Simulation summary

| compound | case | theory | remark | molybdenum-chlorine distance in the activated complex (bond being broken) [Å] | absolute value of the transition-state imaginary frequency, frozen slab [cm-1] | Bader charge on the adsorbate in the transition state (net) [e] | change in forward activation energy on including zero-point energy [eV] |
|---|---|---|---|---|---|---|---|
| MoCl5* dissociation to MoCl4* + Cl* on Al/Mo(321) with 5.4 Al atoms/nm² | simulation cell of 1.11 nm² in the surface plane | rev-vdW-DF2 | - | 2.87 | 43 | -2.13 | 0.00 |
| the reaction MoCl5* → MoCl4* + Cl* on Si-terminated Mo3Si(110) precovered with 17.7 Mo per nm² | 1.35 nm² cell | rev-vdW-DF2 | a reactant or product has no intact minimum; further bonds break past the saddle | 3.06 | 69 | -1.95 | -0.01 |